Calculated properties

| Compound | Case | Functional | Remark | Result |
|---|---|---|---|---|
| H abstraction from adsorbed Ru(acac)2(CO)2, giving Ru(CH3C(O)CHC(CH2)O)(acac)(CO)2* and H*, on ruthenium(0001) bearing a C2H5 precoverage of 4.4 nm⁻² | 1.59 nm² cell, acac: acetylacetonate | optB88-vdW//rev-vdW-DF2 | the same calculation in rev-vdW-DF2 missed its lab check on clean surfaces' barriers; the layer rearranges into a higher form than its reference, and a lower one may exist; the search may have missed a lower arrangement of the layer; any barrier to entering the layer is left out | ETS − E(gas-phase reactant) -1.62 eV |
| formation of NH2NH* and H* from N2H4* on the Ir(211) slab with EtCp preadsorbed at a surface density of 1.6 nm⁻² | 1.82 nm² surface supercell | RPBE//rev-vdW-DF2 | any barrier to entering the layer is left out | ETS − E(gas-phase reactant) -0.05 eV |
| transfer of one hydrogen atom from SiH3CH3* to the surface, leaving SiH2CH3*, on Co/Si-terminated CoSi(100) at an initial coverage of 20.5 Co* per nm² | 1.17 nm² surface supercell | RPBE//rev-vdW-DF2 | only an estimate, as no saddle converged | ETS − E(gas-phase reactant) -0.98 eV; change in transition-state energy from the clean surface, with both energies relative to the gas -0.68 eV |
| decomposition of surface-bound MoO2Br2 to surface-bound MoOBr2 and O on Mo(110) with 10.7 coadsorbed NH per nm² | 1.12 nm² surface supercell | r2SCAN+rVV10//rev-vdW-DF2 | the same calculation in rev-vdW-DF2 missed its lab check on clean surfaces' barriers; the barrier may be far too high, as the path may not begin at the reactant's lowest pose; the layer rearranges into a higher form than its reference, and a lower one may exist | ETS − E(gas-phase reactant) -2.34 eV; change in transition-state energy from the clean surface, with both energies relative to the gas 3.37 eV |
| cleavage of CH3CH2I* into CH3CHI* and H* on the (111) face of rhodium predosed with 2.5 Me-amd per square nanometre | 1.57 nm² cell, Me-amd: N,N'-dimethylacetamidinate | rev-vdW-DF2 | this method missed its lab check on clean surfaces' barriers; the barrier may be too high, as the path starts above the reactants' lowest state; any barrier to entering the layer is left out | ETS − E(gas-phase reactant) 0.09 eV |
| I loss from SiH2I2* to give SiH2I* and I* on the Si-terminated (112) facet of tetragonal-phase MoSi2 already covered by 5.6 I adatoms per nm² | 1.24 nm² surface supercell | rev-vdW-DF2 | this method missed its lab check on clean surfaces' barriers; the barrier may be far too high, as the path may not begin at the reactant's lowest pose; the surface itself rearranges; the layer rearranges into a higher form than its reference, and a lower one may exist; the search may have missed a lower arrangement of the layer | ETS − E(gas-phase reactant) 0.76 eV |
| the reaction TiCpCl3* → TiCpCl2* + Cl* on Si-terminated C54-TiSi2(111) precovered with 7.3 CH3 per nm² | 1.36 nm² cell | r2SCAN+rVV10//rev-vdW-DF2 | the same calculation in rev-vdW-DF2 missed its lab check on clean surfaces' barriers; the barrier may be too high, as the path starts above the reactants' lowest state; the surface itself rearranges; counts from the reactant's rearranged layer; the top may be too high, as its layer is in a higher form than the reactant's; may include a further rebuilding of the surface | ETS − E(gas-phase reactant) 0.40 eV |
| reaction Si2Cl6* → 2 SiCl3* on Ni-terminated δ-Ni2Si(100) (axes b < a < c) precovered with 3.8 Cl per nm² | 1.05 nm² surface supercell | r2SCAN+rVV10//rev-vdW-DF2 | the same calculation in rev-vdW-DF2 missed its lab check on clean surfaces' barriers; the barrier may be too high, as the path starts above the reactants' lowest state; the surface itself rearranges; the layer rearranges into a higher form than its reference, and a lower one may exist; any barrier to entering the layer is left out; only an estimate, as no saddle converged | ETS − E(gas-phase reactant) -1.03 eV |